First-principles data

We ran PET-OMat-S (machine-learned potential) on the (100) face of CaNi4Sb2 [No. 136] (11.3 Å slab) and found that its surface formation energy is 0.81 J/m².
We ran r²SCAN on the (001) face of SrIr4In6 [No. 121] (10.0 Å slab) and found that its surface formation energy is 1.39 J/m².
When the (10-11) surface of HfNi6Si6 [P6/mmm] (7.4 Å film) is calculated with r²SCAN, the surface formation energy is 1.76 J/m².
We ran CHGNet 0.3.0 (machine-learned potential) on the (010) face of ordered Sc0.5Ga0.5N [No. 8] (8.4 Å slab) and found that its surface formation energy is 0.85 J/m².
We ran N12 on the (10-11) surface of Ta7Cr6 [R-3m] (4.2 Å film) (remark: doubtful: it includes the strain energy of another functional's geometry) and found that its surface formation energy is 3.36 J/m².
We ran r²SCAN on the (101) surface of AgCuGa4 [P4/mmm] (3.4 Å film) and found that its surface formation energy is 0.70 J/m².
We ran LDA on the (001) face of MgAgF4 [No. 14] (10.8 Å slab) and found that its surface formation energy is 0.88 J/m².
We ran r2SCAN+SOC on the (010) face of Pd3Au2Al [No. 65] (12.4 Å slab) (remark: doubtful: it includes the strain energy of another functional's geometry) and found that its surface formation energy is 1.56 J/m².
When the (100) face of Nb4N5 [No. 87] (3.4 Å slab) is calculated with PET-OMAD-S (machine-learned potential), the surface formation energy is 1.91 J/m².
When the (11-20) face of ZnSe [No. 160] (10.0 Å slab) is calculated with HSE06, the surface formation energy is 0.34 J/m². When ZnSe (F-43m) is measured, the surface energy is 0.6 J/m² ((110) face, fracture energy, fracture experiments).
We ran r²SCAN on the (001) face of Au4Cu4Ge [No. 139] (5.7 Å slab) and found that its surface formation energy is 1.08 J/m².
When the (100) surface of V3PtN [C2/m] (8.8 Å film) is calculated with r2SCAN+SOC (remark: doubtful: it includes the strain energy of another functional's geometry), the surface formation energy is 2.68 J/m².